Fe₂NbSe₃ (P2₁/m) / HSE06 hybrid DFT / theoretical electronic band gap: 0.00 eV
Cs₂Sm₂ZrS₆ (C2/m) / HSE06 hybrid DFT (remark: 4f levels left out) / theoretical electronic band gap: 2.81 eV
Pb₂CdPtO₆ (Cmmm) / r2SCAN meta-GGA / theoretical electronic band gap: 0.00 eV
LaPuH2I4 (P-6m2) / HSE06 hybrid DFT / theoretical electronic band gap: 2.69 eV
Co₅O₈ (C2) / r2SCAN+U / theoretical electronic band gap: 1.29 eV
FrAlTe2 (C2/c) / HSE06 hybrid DFT / theoretical electronic band gap: 2.70 eV
SrCa₃Si₂ (Pmc2₁) / HSE06 hybrid DFT / theoretical electronic band gap: 0.81 eV
K₃ZrIr₂O₉ (P6₃/mmc) / HSE06 hybrid DFT / theoretical electronic band gap: 0.19 eV
KNaBeF4 (P21/m) / r2SCAN meta-GGA / theoretical electronic band gap: 8.06 eV
Y₂MnNpO₈ (C2/m) / HSE06 hybrid DFT / theoretical electronic band gap: 2.41 eV
AlPSe₂S₂ (P1) / HSE06 hybrid DFT / theoretical electronic band gap: 2.59 eV
Cs2TlCeSe4 (P2/m) / r2SCAN+rVV10 / theoretical electronic band gap: 0.00 eV